LaPd$_{2}$Sb$_{2}$ (No. 129) was studied in DFT-r2SCAN, where its Sb 5s PDOS per atom integrated over occupied states equals 1.6, its occupied Sb 5s band centre relative to E$_{F}$ equals -9.87 eV, its Sb 5p PDOS per atom integrated over occupied states equals 3.4 and its occupied Sb 5p band centre relative to E$_{F}$ equals -3.57 eV.
Within DFT-r2SCAN, Hf$_{3}$TiSb$_{2}$As$_{2}$ (No. 156) (remark: metallic, and in good metals electrons carry most of the heat) is found to have a Pugh ratio (K/G) of 1.83, a longitudinal sound velocity of 4.59 km s⁻¹, a transverse wave speed c$_{T}$ of 2.58 km s⁻¹, an average acoustic velocity of 2.87 km s⁻¹, a Θ$_{D}$ of 310 K and a minimum lattice thermal conductivity κ$_{min}$ of 0.71 W m-1 K-1.
Mg$_{4}$PdAg (No. 123) was studied in DFT-r2SCAN, where its mean Bader charge on magnesium atoms equals 1.40 e, its mean Bader charge on palladium atoms equals -3.05 e and its mean Bader charge on silver atoms equals -2.54 e.
Y$_{2}$NiPt$_{3}$Ga$_{2}$ (No. 156) was studied in DFT-r2SCAN, where its ħω_p equals 4.68 eV, its v$_{F}$,rms equals 5.60 ×10⁵ m/s, its electrical resistivity times electron MFP equals 13.8 ×10⁻¹⁶ Ω m², its ω$_{p}$,min equals 3.56 eV, its largest intraband plasma frequency equals 5.15 eV and its electrical resistivity times electron mean free path (ρ·λ) for transport along the best axis equals 11.6 ×10⁻¹⁶ Ω m².
Within DFT-r2SCAN, CoIrP (No. 216) is found to have a Co 3d PDOS per atom integrated over occupied states of 8.0, an occupied Co 3d band centre relative to E$_{F}$ of -1.64 eV, an Ir 5d PDOS per atom integrated over occupied states of 7.9, an occupied Ir 5d band centre relative to E$_{F}$ of -3.75 eV, a P 3p PDOS per atom integrated over occupied states of 3.5 and an occupied P 3p band centre relative to E$_{F}$ of -6.29 eV.
Within DFT-r2SCAN, Sc$_{3}$AsTe$_{2}$ (No. 15) is found to have a Te 5s PDOS per atom integrated over occupied states of 1.7, an occupied Te 5s band centre relative to E$_{F}$ of -12.68 eV, a Te 5p PDOS per atom integrated over occupied states of 4.7 and an occupied Te 5p band centre relative to E$_{F}$ of -4.32 eV.
Pd$_{4}$Cu$_{3}$Au$_{2}$ (No. 12) was studied in DFT-r2SCAN, where its average Bader volume per Pd atom equals 15.3 Å^3, its average Bader volume per Cu atom equals 11.2 Å^3 and its average Bader volume per Au atom equals 17.5 Å^3.
Within r2SCAN+U, KLi2UBr6 (C2/c) is found to have a d$_{NN}$(Li–Br) of 2.50 Å, a d$_{NN}$(U–Br) of 2.90 Å and a d$_{NN}$(K–Br) of 3.19 Å.
K$_{5}$(AsO$_{4}$)F$_{2}$ (No. 38) was studied in DFT-r2SCAN, where its formation energy from the elements equals -2.20 eV atom⁻¹.
Hf$_{2}$BiAs (No. 160) was studied in DFT-r2SCAN, where its unsigned quadrupole coupling constant (QCC) of As equals 4.65 MHz and its highest-frequency As NQR line equals 2.33 MHz.
Within DFT-r2SCAN, HfZrTiPd$_{4}$As$_{4}$ (No. 6) is found to have a volume per atom of 17.6 A^3/atom.
NaNiRuF6 (C2/m) was studied in r2SCAN+U shifted to the HSE06 gap, where its RI at 589 nm (along a) equals 1.50, its RI (λ = 589 nm, ⊥ ab plane) equals 1.53 and its RI at 589 nm (along b) equals 1.56.